Simulation summary

vdW-DF-cx predicts that L10 FeNi (remark: doubtful: the cell and its end members may not have kept one structure) has an enthalpy of mixing ΔH$_{mix}$ with respect to pure Fm$\bar{3}$m iron and Fm$\bar{3}$m nickel of -89.47 meV atom⁻¹.

r2SCAN gives L12 FeNi$_{3}$ (No. 221) (remark: doubtful: it includes the strain energy of another functional's geometry) an enthalpy of mixing ΔH$_{mix}$ with respect to pure Fm$\bar{3}$m iron and Fm$\bar{3}$m nickel of -314.8 meV atom⁻¹.

MEAM (force field) predicts that L12 Fe$_{3}$Ni has an enthalpy of mixing ΔH$_{mix}$ with respect to pure Fm$\bar{3}$m iron and Fm$\bar{3}$m nickel of -11.07 meV atom⁻¹.